DFT results

Al5Pt2Ir3 (#123), (001)-plane biaxial strain: -2% / r2SCAN / average DOS within approximately ±0.2 eV of the Fermi level: 0.240 states/eV per atom / strain energy E_s: 9.949 meV atom⁻¹ / average in-plane stress (tensile positive): -5.785 GPa
Ni2Sc (#227), +2% strain along [001], no Poisson relaxation / r2SCAN-L / average DOS within approximately ±0.2 eV of the Fermi level: 0.745 states/eV per atom
BiNiPd6 (#123) / OFR2 / average DOS within approximately ±0.2 eV of the Fermi level: 1.260 states/eV per atom / spin polarisation near the Fermi level: -44.41 % / maximum spin magnetic moment on a single atom: 0.914 Bohr magnetons
ordered Cu3Si0.5Ge0.5 (#25), -1% axial strain in the [100] direction / PBEsol / average DOS within approximately ±0.2 eV of the Fermi level: 0.272 states/eV per atom / strain energy E_s: 0.677 meV atom⁻¹ / σ (uniaxial, tension positive): -1.705 GPa
NiIr7 (#225), +1.5% axial strain in the [110] direction / PBEsol / average DOS within approximately ±0.2 eV of the Fermi level: 1.119 states/eV per atom / spin polarisation near the Fermi level: 1.78 % / maximum spin magnetic moment on a single atom: 0.870 Bohr magnetons / strain energy E_s: 5.070 meV atom⁻¹ / σ (uniaxial, tension positive): 7.757 GPa
bcc Bi / PBEsol / average DOS within approximately ±0.2 eV of the Fermi level: 0.643 states/eV per atom / ⟨v_F⟩: 13.78 10⁵ m/s
Sc3MgS (#65) / BEEF-vdW / average DOS within approximately ±0.2 eV of the Fermi level: 0.736 states/eV per atom
GaNi2Ru (#123) / HISS / average DOS within approximately ±0.2 eV of the Fermi level: 0.172 states/eV per atom / spin polarisation near the Fermi level: -5.78 % / maximum spin magnetic moment on a single atom: 1.401 Bohr magnetons